DFT results

With PBEsol, we obtain for Ta4CN3 in P-6m2 a lowest zone-center optical phonon frequency (negative if imaginary) of 99.09 1/cm.
With PBEsol, we obtain for Ag5Cu4 in P-3m1 a lowest zone-center optical phonon frequency (negative if imaginary) of 30.22 1/cm.
Calculations on ScAl2Si (scandium aluminum silicide) in I-4m2, tetragonal with PET-MAD-S 1.6 (machine-learned potential) yield a lowest zone-center optical phonon frequency (negative if imaginary) of 124.9 1/cm.
With PBEsol, we obtain for GaAl4P2Sb3 in Cm a lowest zone-center optical phonon frequency (negative if imaginary) of 51.10 1/cm.